With HSE06, we obtain for PtRu in P-3m1, #164 (lattice parameters set to RuNi values) a calculated energy gap of 0.00 eV.
Calculations on Cs4Na2PAs in P-6m2 with PET-MAD-S 1.6 (machine-learned potential) yield a bulk modulus of 12 GPa.
With r2SCAN, we obtain for BrCaCsI3Tl in Imm2, #44 a lowest zone-center optical phonon frequency (negative if imaginary) of -30.86 1/cm.
With r²SCAN+D3(BJ), we obtain for Hf2S4SeSnTe in Cm, #8 a density of 5.851 g/cc, an avg. NN distance rNN of 2.573 Å, a cell length a of 14.19 Å, a b lattice parameter of 3.661 Å, a cell parameter along the c axis of 9.267 Å and a β angle of the conventional unit cell of 107.1 °.